intergranular diffusion of B along the Σ9 (221)[1-10] symmetric tilt boundary in fcc Rh; r2SCAN (remark: this method missed its lab check); energy penalty for substitutional occupancy by B relative to its most stable state there 1.14 eV; energy of interstitial B above the most favourable B configuration there 0.00 eV